C40 TaSi2, (11-21) facet by r2SCAN+rVV10 → surface energy 2.37 J/m²
Ag2AuTaS4 (space group Pmn2_1, #31), (101) facet by r2SCAN+rVV10 (remark: perhaps lowered by a distortion) → surface energy 0.37 J/m²
PaSn4 (space group I4/m, #87), (110) facet by DFT (PBEsol) → surface energy 0.83 J/m²
CdAlGe3Si3AsS (space group R3m, #160), (10-14) facet by r2SCAN meta-GGA (remark: may be polar) → surface energy 1.09 J/m²
LiLaMg2 (space group P4/nmm), (001) surface, another cut by r2SCAN meta-GGA → surface energy 0.80 J/m²
Cu2ZnGaSi2P3S3 (space group P3_1, #144), (11-20) facet by r2SCAN+rVV10 (remark: may be polar) → surface energy 0.99 J/m²
Sc2Zr (space group Cmcm, #63), (110) facet by r2SCAN meta-GGA → surface energy 1.41 J/m²
Hf2WTe2 (space group I4/mmm), (001) surface by r2SCAN+rVV10 → surface energy 0.25 J/m²